Calculated properties

MnAl₂ (I4₁/amd) | r2SCAN | volume per atom 14.1 Å³ per atom
MgPdTe (P4̄3m) | r²SCAN+rVV10 | ΔE_f -0.69 eV per atom
ThFeSi₃ (I4mm) | r2SCAN | volume per atom 16.5 Å³ per atom
TiRu2O6 (Pnnm) | r²SCAN+U | net magnetic moment μ 0.00 μ_B/atom
CdAlBiSe (P3m1) | r²SCAN+D4 | modulus of rigidity (G) 20 GPa | Young's modulus 53 GPa
BaZnAs₂O₅ (C2/c) | r2SCAN | volume per atom 17.2 Å³ per atom
Zr₃O₂N₂I₂ (P3̄m1) | r²SCAN+rVV10 | volume per atom 17.6 Å³ per atom
Y₂Co₃Zn₁₄ (R3̄m) | r2SCAN | ΔE_f -0.24 eV per atom
Ba₆Nb₃Mo₄O₂₁ (R3̄) | r2SCAN | volume per atom 13.7 Å³ per atom
MgSi₅ (P31m) | r2SCAN | calculated band gap E_g 0.00 eV
ThFeSi (I4₁md) | r2SCAN | maximum local moment m_max 2.33 μB | volume magnetization μ_0M 0.00 T | magnitude of the spin polarisation P at the Fermi energy 0.00 % | energy advantage of parallel spin alignment over the best alternative arrangement -47 meV per magnetic atom
high-temperature clinoenstatite (MgSiO3) (C2/c) | HSE06 | calculated band gap E_g 6.58 eV [observed: MgSiO3 (enstatite, Pbca): band gap 8.8 eV (300 K, normal-incidence specular reflectance)]
HoCu2O4 (C2/c), double counting: following, kelvin: 600 | PBEsol+DMFT at 600 K (remark: 4f levels left out) | relative DMFT spectral weight of the magnetic ions at the poorer gap edge (taken as 0 for no gap or a gap set by a wide band) 0.00 %
Cs2SrCdI6 (P21/c) | r²SCAN+rVV10 | ρ 4.74 g/cm³ | signed distance to the hull of all other phases (positive above) 5 meV/atom | atomization energy per atom 2.89 eV per atom
MoNi₂ZnP₃ (P2₁/m) | r²SCAN+rVV10 | ρ 6.50 g/cm³ | signed distance to the hull of all other phases (positive above) 75 meV/atom | atomization energy per atom 4.47 eV per atom | DOS at E_F 0.33 per eV per atom
NiIrTaTe₂(001) surface (Pnma), spin-paired calculation | r²SCAN+rVV10 | vacuum work function 4.37 eV
La₄Zn₅P (P2/m) | r2SCAN (remark: the magnetic order is undecided) | maximum local moment m_max 0.16 μB | volume magnetization μ_0M 0.02 T | magnitude of the spin polarisation P at the Fermi energy 4 %
Sr₂MgO₂(SO₄) (Cmme) | r2SCAN | net magnetic moment μ 0.00 μ_B/atom
ZnAl₂SiO₆ (Aem2) | r2SCAN | volume per atom 9.4 Å³ per atom
AuInMoS₄ (P2) | r²SCAN+rVV10 | ρ 5.99 g/cm³ | signed distance to the hull of all other phases (positive above) 59 meV/atom | atomization energy per atom 4.20 eV per atom
D019 Ni₃In | PBEsol (remark: the magnetic order is undecided) | net magnetic moment μ 0.13 μ_B/atom
CrNi₂Ir (I4/mmm) | r2SCAN | net magnetic moment μ 0.00 μ_B/atom
K2MnTe2 (Ibam) | r²SCAN+rVV10 | modulus of rigidity (G) 8 GPa | Young's modulus 22 GPa
Co₅SiP₂ (P1) | r²SCAN+rVV10 | ΔE_f -0.42 eV per atom
AlWO₅ (P1̄) | r²SCAN+rVV10 | ρ 6.61 g/cm³ | signed distance to the hull of all other phases (positive above) 86 meV/atom | atomization energy per atom 6.22 eV per atom
Cu₂(BO₃)(NO₃) (C2) | r²SCAN+U | volume per atom 10.2 Å³ per atom
Nb2MoTe4 (P-3) | r²SCAN+rVV10 | ρ 7.39 g/cm³ | signed distance to the hull of all other phases (positive above) 46 meV/atom | atomization energy per atom 4.65 eV per atom | DOS at E_F 0.10 per eV per atom
BaCo₄N₂ (P1̄) | r2SCAN | volume per atom 14.2 Å³ per atom
LiMgCr₆GaC₃ (P3m1) | r2SCAN | modulus of rigidity (G) 46 GPa | Young's modulus 112 GPa
MnFeSi₂(021) surface (P2₁) | r2SCAN | γ_surf 1.91 J/m²
CuRh2O4 (Pnma) | r²SCAN+U | spin-spiral energy gain over the lowest collinear state 0.0 meV per magnetic atom | twist rate of the spin spiral 0 ° per nm | deviation from collinearity of the nearest mutually rotated spins in the spin spiral 0.00 deg
KMoO₂ (P1̄) | r2SCAN | ρ 5.32 g/cm³ | signed distance to the hull of all other phases (positive above) 247 meV/atom | atomization energy per atom 4.79 eV per atom